Computed values

Compound  Symmetry  System  Theory  Remark  Result  experimental value
MgAc2NiO6  #225  -  hybrid DFT (HSE06)  -  computed widest gap near the Fermi level 2.365 eV; computed gap between filled and empty levels 2.365 eV  -
CrAuF6  #148  substitutional manganese on the chromium site (Mn_Cr), 1 of 4 replaced  DFT (r2SCAN)  -  computed widest gap near the Fermi level 0.872 eV; computed gap between filled and empty levels 0.000 eV  -
GaAl2BAs4  #25  neutral boron vacancy (V_B), 64-atom host supercell  hybrid DFT (HSE06)  -  computed widest gap near the Fermi level 1.053 eV; computed gap between filled and empty levels 0.000 eV  -
InGaZnO4  R3m  Nb substituting for Zn, 1 in 4  hybrid DFT (HSE06)  doubtful: the moment doesn't fit the electron count, so bands are partly filled on this k-mesh  computed widest gap near the Fermi level 2.764 eV; computed gap between filled and empty levels 0.000 eV; net spin moment of the cell 2.25 μB; largest spin moment on one atom 1.515 μB  undoped InGaZnO4 (R-3m): band gap = 3.5 eV (single crystal)